Calculated properties

1. tetragonal Sr₂NiZn₃Ge₄ (strontium nickel zinc germanide) (P4̄m2): DFT-r2SCAN abs(CQ) for Ni 0.516 MHz, highest zero-field quadrupole resonance frequency of the Ni nuclei 0.258 MHz
2. cubic Hf-Ti-Nb compound HfTiNb₂ (F4̄3m): DFT-r2SCAN mean Hf Bader volume 18.6 Å3, mean Ti Bader volume 13.3 Å3, mean Nb Bader volume 22.0 Å3
3. FePd7 (I4/mmm): DFT-r2SCAN E_form -0.1 eV per atom
4. orthorhombic Sc₃CoP₂ (scandium cobalt phosphide) (Pnma): DFT-r2SCAN first-neighbor distance r(Co–P) 2.26 Å, first-neighbor distance r(Sc–Co) 2.53 Å
5. orthorhombic La-Pd-Cu compound La₃Pd₂Cu₃ (Cmcm): DFT-r2SCAN volume 23 Å³ per atom
6. C10H10BrF6N2P (P21/c): r2SCAN+rVV10 shifted to the HSE06 gap photon energy hν at the 1 per micron onset of direct absorption 4.87 eV, computed E_onset − Eg 0.00 eV, photon energy hν at the 10 per micron onset of direct absorption 5.00 eV, α at 589 nm (direct transitions only) 0.00 per μm, ideal solar cell efficiency for a 0.5 μm thick absorber with direct absorption only 0.0 %
7. orthorhombic Y-Al compound Y₃Al₄ (Immm): DFT-r2SCAN (remark: metallic, and in good metals electrons carry most of the heat) K/G 1.33, longitudinal sound velocity 5.98 km s⁻¹, transverse speed of sound 3.67 km s⁻¹, vm 4.05 km s⁻¹, Debye characteristic temperature 424 K, κ_min 0.91 W/m·K
8. orthorhombic PdCs₂BrCl₃ (Amm2): r2SCAN+rVV10 shifted to the HSE06 gap photon energy hν at the 1 per micron onset of direct absorption 4.13 eV, computed E_onset − Eg 1.04 eV, photon energy hν at the 10 per micron onset of direct absorption 4.57 eV, α at 589 nm (direct transitions only) 0.00 per μm, ideal solar cell efficiency for a 0.5 μm thick absorber with direct absorption only 0.3 %
9. orthorhombic La-Ru-In compound La₂RuIn (Amm2): DFT-r2SCAN density of states at the Fermi level 0.68 per eV per atom
10. orthorhombic PrPd₂Si (praseodymium palladium silicide) (Pnma): DFT-r2SCAN ρλ along the worst axis 57.7 ×10⁻¹⁶ Ω m²
11. tetragonal Sr-Zn-Al compound SrZn₃Al₄ (P4/mmm): DFT-r2SCAN mean Sr Bader volume 18.8 Å3, mean Zn Bader volume 24.9 Å3, mean Al Bader volume 15.1 Å3
12. tetragonal Ca₂Ni₃RuSi₄ (calcium nickel ruthenium silicide) (P4̄m2): DFT-r2SCAN σ_abs/V for a small spherical nanoparticle in water at λ = 400–700 nm 22 μm²/μm³, σ_abs/V for a small spherical nanoparticle in water at λ = 700–1350 nm 5.0 μm²/μm³